DFT results

Crystal	Space group	Case	Method	Surface energy [J/m²]
trigonal Co$_{2}$NiAl$_{3}$	P3m1, #156	(11$\bar{2}$0) slab, 5.4 Å film	DFT-r2SCAN	1.66
orthorhombic BaSnS$_{3}$	Pnma, #62	(001) slab, 21.8 Å film	r2SCAN+D3(BJ)	0.77
orthorhombic KNa$_{4}$I$_{5}$	Immm, #71	(100) slab, 4.6 Å film	DFT-r2SCAN	0.20
monoclinic Sr$_{2}$Ag$_{2}$Ga	C2/c, #15	(100) slab, 10.0 Å film	PET-OMAD-S (machine-learned potential)	0.52
tetragonal Hf$_{2}$RuRh	P4/mmm, #123	(110) slab, 4.5 Å film	DFT-PBEsol	1.96
Sc4AgCu	P4/mmm	(110) surface, 9.1 Å film	r2SCAN+D3(BJ)	1.50
monoclinic Rb$_{2}$BaSn$_{2}$Se$_{4}$	C2/m, #12	(100) slab, 8.1 Å film	SevenNet-l3i5 (machine-learned potential)	0.11
Fe2Co2Ge	R-3m	(0001) surface, 12.4 Å film	DFT-PBEsol	2.58